First-principles data

r²SCAN+rVV10//rev-vdW-DF2 run on Mo(CH3NCH2)(N(CH3)2)3 adsorbed on Mo(111) (remark: the same calculation in rev-vdW-DF2 missed its lab check; some starts fell apart, so it may be short-lived) finished: reaction energy to form it from solid molybdenum and gaseous CH4, NH3 and H2 = 5.69 eV
r²SCAN+rVV10//rev-vdW-DF2 run on EtCp adsorbed on Ru(10-11) (remark: the same calculation in rev-vdW-DF2 missed its lab check) finished: E_f (vs. CH4(g), H2(g)) = 4.79 eV